As2SiMoO8 [Pm, No. 6] by WC (remark: doubtful) → reciprocal of the direction-averaged inverse hole effective mass 2.234 m0
Sn3Hf2O10 [Cmmm, No. 65] by AM05 → reciprocal of the direction-averaged inverse hole effective mass 1.709 m0
InScYN3 [C2/m, No. 12] by DFT (PBE) → reciprocal of the direction-averaged inverse hole effective mass 0.487 m0
Si2GeO6 [C222, No. 21], -0.8% biaxial strain in the (001) plane by DFT (PBEsol) (remark: doubtful) → reciprocal of the direction-averaged inverse hole effective mass 2.658 m0
SrC2N2S2 [C2/c, No. 15], -1% biaxial strain in the (001) plane by DFT (PBEsol) → reciprocal of the direction-averaged inverse hole effective mass 1.788 m0, energy relative to the unstrained structure 0.787 meV per atom, mean in-plane normal stress in the tension-positive convention -0.548 GPa
ZrSi5N8 [Pm, No. 6] by DFT (PBE) → reciprocal of the direction-averaged inverse hole effective mass 1.173 m0
Nb2Pb4O9 [P-3m1, No. 164] by r2SCAN meta-GGA → reciprocal of the direction-averaged inverse hole effective mass 1.538 m0
Ti5SiN8 [F-43m], +2% biaxial strain in the (001) plane, other dimensions held by mBJ → reciprocal of the direction-averaged inverse hole effective mass 0.837 m0
AlGaO3 [Cm, No. 8], +3.6% shear strain between [001] and [010] by DFT (PBE) → reciprocal of the direction-averaged inverse hole effective mass 3.211 m0, energy relative to the unstrained structure 2.054 meV per atom, τ_shear 1.744 GPa
rhombohedral TiBaO3, +1.6% biaxial strain in the (10-10) plane by SCAN (remark: doubtful) → reciprocal of the direction-averaged inverse hole effective mass 1.465 m0
AlTlF4 [I4/mcm, No. 140], -0.75% biaxial strain in the (110) plane by DFT (PBEsol) (remark: doubtful) → reciprocal of the direction-averaged inverse hole effective mass 1.268 m0
MgZnSi2O6 [R3] by DFT (PBEsol) (remark: doubtful) → reciprocal of the direction-averaged inverse hole effective mass 2.093 m0